Calculated properties

We ran HSE06 on r2SCAN geometries on an O atom (bonded to 4 In; 3.91 Å from the defect) at interstitial H (charge -1; as H on metal; nearest metals In at 1.9 Å, In at 2.0 Å, In at 2.9 Å, In at 3.3 Å and In at 3.4 Å) in amorphous-phase In2O3 (remark: such values missed their lab check; a learned potential made the glass; the structure isn't a minimum in HSE06; usually not the lowest form at this charge) and found that its quadrupole coupling C_Q of ¹⁷O is 2.31 MHz.
When BaZrO3 in the perovskite structure with 1 H_i and 1 Zr-site Ga per 8 f.u. (lowest-energy configuration found, zero stress, space group Pm) is calculated with HSE06 on r2SCAN+rVV10 geometries (remark: not checked against measurements; its symmetry isn't settled), the calculated band gap is 4.7 eV.
We ran r2SCAN on diamond (Fd-3m) with 0.781% of the C atoms replaced by As (1.4×10²¹ cm⁻³) (periodic neutral impurities, r2SCAN lattice of the undoped host, spin-orbit coupling neglected) (remark: the same calculation in HSE06 missed its lab check) and found that its optical effective mass (undoped host with as many electrons in rigid bands) is 0.410 m_e and its unscreened plasma energy (undoped host with as many electrons in rigid bands) is 2.16 eV.
We ran ωB97M-V/SMD//B3LYP-D4 on aqueous Ti-O scission with F⁻ as the etching species (Ti(OH)3-OTi(OH)3 cluster for TiO2) (microsolvated by 3 extra waters, 1 mol/L etchant, metal binds the entering ligand first) (remark: this method missed its lab check; the change with temperature is unreliable; the metal has fewer neighbors than in many solids, so may react far more easily than its film; the metal may hold too few waters; ωB97M-V's barriers on metals are below measured ones; forms with a further bridge, which can be much lower, were left out) and found that its Gibbs energy barrier at 80 °C (largest rise from the reactants or any minimum reached first) is 40.0 kJ/mol and its log10 of the Eyring rate per bond in s⁻¹ (80 °C, 1 mol/L of etchant) is 6.9.
We ran PBEsol on HSE06 geometries on a La substitutional on Hf adjacent to a La substitutional on Hf in HfO2 (Pca21) (charge -1, spin 1/2, about C1 symmetry, nucleus: Hf with 7 O at 1.99 to 2.23 Å, 2.2 Å from the atom with the most spin) (remark: this charge is never the stable one; the defect's images may have set the spin's place; the electron may be partly the host's own; the isotropic part lacks core polarization) and found that its isotropic ¹⁷⁷Hf hyperfine coupling a is -18.2 MHz and its axial ¹⁷⁷Hf hyperfine coupling b (A∥ = a + 2b) is -0.44 MHz.
When a Sn substitutional on Ga adjacent to a Cd substitutional on Ga in GaN (charge +1, spin 1/2, about Cs symmetry, nucleus: Ga with 4 N at 1.93 to 1.95 Å, 1.95 Å from the atom with the most spin) is calculated with HSE06, the quadrupole coupling eQVzz/h of ⁶⁹Ga is 14.6 MHz, the field-gradient asymmetry η is 0.00, the net spin on the atom (in its Voronoi cell) is -0.006 electrons, the net s spin on the atom (in its PAW sphere) is -0.005 electrons, the net p spin on the atom (in its PAW sphere) is -0.009 electrons and the net d spin on the atom (in its PAW sphere) is 0.008 electrons.
We ran r2SCAN on an O atom (bonded to 1 In and 2 Ga; 2.97 Å from the defect) at an O vacancy (charge +2; the missing O was bonded to 1 In and 2 Ga; nearest metals Ga at 2.4 Å, In at 2.5 Å, Ga at 3.4 Å, In at 3.4 Å and Ga at 3.4 Å) in a-InGaZnO (In:Ga:Zn = 2:3:1) (remark: such values missed their lab check; a learned potential made the glass; includes a lasting rearrangement of the glass) and found that its quadrupole coupling C_Q of ¹⁷O is 4.58 MHz and its field-gradient asymmetry η is 0.63.
When an O vacancy adjacent to a Cu substitutional on Zn in OZn (M_tot = 0 μ_B at q = +1, M_tot = 1 μ_B at q = 0) is calculated with DD-r2SCAN (remark: a lower electronic state was found; one charge is never the lowest (negative U); one vibration describes it poorly; from an extrapolated curve; such values missed their lab check), the Huang Rhys factor (charge 0, from the geometry of charge +1) is 62.
When CH3CH2I* → C2H5* + I* on Pt(111) is calculated with RPBE//rev-vdW-DF2 (remark: not checked against measurements), the reaction energy (each species adsorbed separately) is -1.00 eV.
When the reaction Ni(EtCp)2* + H* → Ni(EtCp)* + EtCpH* on Ni/Si-terminated NiSi(010) (axes b < a < c) (EtCpH: 1-ethylcyclopentadiene) is calculated with optB88-vdW//rev-vdW-DF2 (remark: this method puts whole depositions too far uphill), the reaction energy (each species adsorbed separately) is -2.36 eV.
When Ta on Hf's site next to interstitial O in HfZrO4 (Pc) (polar orthorhombic phase, Hf and Zr in alternate (001) planes, charge -1, atom: O with 1 Ta at 2.04 Å, 2 Zr at 2.10 to 2.12 Å and 5 O at 2.29 to 2.52 Å, part of the defect) is calculated with PBEsol ΔSCF on r2SCAN geometries (remark: such values missed their lab check), the core-level O 1s binding-energy shift (relative to the mean over O's sites in the perfect crystal) is -0.64 eV.
We ran r2SCAN+rVV10 on a short-circuited metal-insulator-metal stack of Pt(110), tetragonal P42/nmc Hf0.5Zr0.5O2(100) and Pt(110) (8 cation planes thick, ordered alloy, clamped to the polar phase's lattice, pseudocubic indices, fourfold axis in the plane along the polar phase's long axis, fcc Pt strained to fit the film, abrupt single-domain model) (remark: not checked against measurements; the electrode is strained by up to 5.7%; an electrode reconstructed) and found that its out-of-plane zero-field polarization of the structure in the film's middle (counted from cubic fluorite) is 0.2 μC/cm², its electric displacement field in the film's middle is 0.1 μC/cm² and its out-of-plane strain in the film's middle (relative to the bulk at the same in-plane lattice) is 0.4 %.
We ran r2SCAN on HSE06 geometries on Ge on Y's site next to Si on Y's site in cubic Y2O3 (Ia-3) (charge +1, spin 1/2, on the Y site with 6 O at a mean 2.28 Å and the Y site with 6 O at a mean 2.28 Å, about C1 symmetry, nucleus: O with 1 Ge at 1.89 Å and 3 Y at 2.37 to 2.47 Å, 1.89 Å from the atom with the most spin) (remark: this charge is never the stable one; in a test radical the isotropic part was over 25% off the all-electron value) and found that its isotropic ¹⁷O hyperfine coupling a is -65.9 MHz and its axial ¹⁷O hyperfine coupling b (A∥ = a + 2b) is -16.9 MHz.
When an O atom (bonded to 1 Ga and 3 Zn at 1.87 to 2.21 Å) in amorphous Ga-Zn-O with Ga:Zn = 1:1 (undefected host, quenched structure no. 5) is calculated with HSE06 on r2SCAN geometries (remark: such values missed their lab check; a learned potential made the glass), the quadrupole coupling C_Q of ¹⁷O is -3.26 MHz.
When thermal ALD of Mo5Si3 on Si-terminated Mo5Si3(110) from MoO2Br2, then Si2H6 (doses: 10 Pa for 2 s then 100 Pa for 10 s, with 5 s purges) is calculated with a mean-field microkinetic model on optB88-vdW//rev-vdW-DF2 (worse than guessing on published processes) (remark: this model missed its lab check; some by-products' volatility is assumed; saturation is unsure, as dense layers rebuild the surface; no growth of Mo5Si3, with solid SiO2 favoured; that may be false, as this functional puts deposition too far uphill), the net Mo growth per cycle (400 °C) is 0.00 atoms/nm² and the net Si growth per cycle (400 °C) is 0.00 atoms/nm².
We ran PBEsol ΔSCF on HSE06 geometries on a Zr atom (bonded to 5 O at 1.94 to 2.24 Å and 1 Si at 2.88 Å; 2.0 Å from the defect's centre; 1.3 Å into the amorphous ZrO2 from the interface) at an O vacancy (charge 0; 0.3 Å into the amorphous ZrO2 from the interface) in a stack of bilayer of a-ZrO2 on top of a-SiO2 (remark: atoms' shifts narrowly missed their lab check; one small model of the interface) and found that its core-level Zr 3d binding-energy shift (relative to the same atom without the defect) is -0.25 eV, its initial-state part of the Zr 3d shift (relative to the same atom without the defect) is 0.01 eV and its final-state (screening) part of the Zr 3d shift (relative to the same atom without the defect) is -0.26 eV.